Simulation summary

Compound	Space group	Case	Functional	Remark	Surface energy [J/m2]
Ag1 Ca5 Pd4	P4/mmm	(110)-oriented surface, 5.0 Å thick	HSE12s	doubtful: it includes the strain energy of another functional's geometry	0.63
As1 Mo1	P-6m2	(11-20)-oriented surface, 8.3 Å thick	rMS-RPBEl	doubtful: it includes the strain energy of another functional's geometry	1.89
Ca4 Pb1 Te5	I4/mmm	(100)-oriented surface, 4.5 Å thick	PET-MAD-S 1.6 (machine-learned potential)	-	0.49
Ca2ZrO4	Pbam	(010) surface, 19.6 Å film	LDA	doubtful: it includes the strain energy of another functional's geometry	1.25
Ca5Au2	C2/c	(001) surface, 3.8 Å film	HSE06	doubtful: it includes the strain energy of another functional's geometry	0.57
As2 Ga2 In1 Sb1	Cm	(010)-oriented surface, 8.4 Å thick	HSE06	-	0.53
Ca1 Cu1 Y2	P4/mmm	(110)-oriented surface, 12.4 Å thick	HSEsol+SOC	doubtful: it includes the strain energy of another functional's geometry	0.85
Ga2 Mo1 Nb2	P4/mbm	(101)-oriented surface, 9.3 Å thick	HISS	doubtful: it includes the strain energy of another functional's geometry	2.73
In1 Ru4 Sc5	P4/mmm	(110)-oriented surface, 6.8 Å thick	r2SCAN	-	1.91
Au1 La1 Sn1	F-43m	(110)-oriented surface, 9.7 Å thick	PET-MAD-S 1.6 (machine-learned potential)	-	1.05
C2 N1 Ti8	C2/m	(001)-oriented surface, 13.4 Å thick	MACE-MPA-0 (machine-learned potential)	-	1.87
zeta-V4C3	-	(10-11)-oriented surface, 12.5 Å thick	BEEF-vdW	doubtful: it includes the strain energy of another functional's geometry	3.44
CsAc2F7	Cmmm	(100) surface, 3.9 Å film	PBEsol	-	0.41
Mn2 Nb1 Ta3	P4/mmm	(110)-oriented surface, 8.7 Å thick	LDA	doubtful: it includes the strain energy of another functional's geometry	3.15
Fe1 N2 Sr1	P21/c	(110)-oriented surface, 8.8 Å thick	PBEsol	-	0.96
Ag1 Pd2 Sc4	R-3m	(0001)-oriented surface, 22.2 Å thick	PET-OMat-S (machine-learned potential)	-	0.86
Cl2 I1 K1	C2/c	(001)-oriented surface, 8.7 Å thick	PBEsol	-	0.06
Ru1 Ta1	Cmmm	(010)-oriented surface, 10.1 Å thick	PBEsol	-	3.17
Ba2 Ir1 O4	I4/mmm	(100)-oriented surface, 8.0 Å thick	LDA	doubtful: it includes the strain energy of another functional's geometry	1.32
Ni1 Pt1 Ti1 Zn1	I-4m2	(100)-oriented surface, 7.6 Å thick	SevenNet-0 (machine-learned potential)	-	1.16
Br2 Zn1	I-42d	(110)-oriented surface, 8.2 Å thick	HSE06	-	0.18
Ba2SnTe3	P-3m1	(11-20) surface, 7.1 Å film	HSE06	-	0.50
B2 Gd1 Ru2	Fddd	(001)-oriented surface, 7.3 Å thick	PET-OMat-S (machine-learned potential)	-	2.62
Rh2Pd	I4/mmm	(100) surface, 4.0 Å film	BLYP	doubtful: it includes the strain energy of another functional's geometry	1.37